r²SCAN predicts that Zr2CoNiGeSb (space group P21/m) has an atomic volume of 16.8 A^3/atom. r²SCAN gives Be6 O12 Si5 (space group #217) a shear modulus of elasticity of 102 GPa and an elastic modulus of 257 GPa. r²SCAN predicts that Ca2 Li1 N2 Ni1 (space group #47) has a shear modulus of elasticity of 46 GPa and an elastic modulus of 117 GPa. HSE predicts that CsCdGaF6 (space group Pnma) has a magnetization M of 0.00 μ_B/atom. Meep, on r2SCAN+U with the gap of HSE06 gives RhVO4 (space group P43) a WGP extinction ratio at λ = 365 nm of 23.9 dB and an optical transmittance of the wire grid at a wavelength of 365 nm of 66 %. DD-r2SCANH with spin-orbit coupling predicts that zirconium diselenide (space group #166) has a DD-r2SCANH minimum direct gap minus fundamental gap of 0.81 eV. GGA-PBEsol gives Al1 Be4 Fe1 (space group #216) a magnetization M of 0.12 μ_B/atom. Boltzmann equation in r2SCAN+rVV10 gives Ba3TeO6 (space group I41/a) (temperature: 300) an orientation-averaged phonon thermal conductivity at 300 K from r²SCAN Boltzmann transport calculations of 0.94 W/m-K, a 300 K lattice thermal conductivity (LTC) in the lowest-κ direction from r2SCAN Boltzmann transport calculations of 0.82 W/m-K, a max/min LTC anisotropy at 300 K (DFT-r2SCAN + BTE) of 1.22, a r2SCAN+vdW average phonon linewidth-to-frequency ratio at 300 K of 3.3 % and a coherence fraction κ_C/(κ_P + κ_C) at 300 K in vdW-corrected r2SCAN of 44 %.